First-principles data

Formula  Symmetry  System  Method  Remark  Calculated band gap [eV]
As4 Hg1 Zn1  F222  -  DFT-HSE06  doubtful  0.3
SnGe2SiS8  P2  -  WC  -  2.4
Ag1 Hf1 Zr1  I4mm  -  TM  -  0.0
Hg3 Se1 Te2  I-4m2  -  HSE03  -  0.0
Ga2 In4 Se3 Te3  Cm  sheet, 1L  LDA (VWN)  -  1.0
InSb3S6  Cmc21  sheet, 1 layer  rVV10  -  1.4
Cu1 Pt2  -  (0001) film, approximately 13 Å thick, with Au on the outermost Pt sites  HSE12s  -  0.0
(11-20)-oriented Ag1 Au1 Ba1 Mg1 surface  R3m  thickness t = 4.7 Å  DFT-HSE06  -  0.0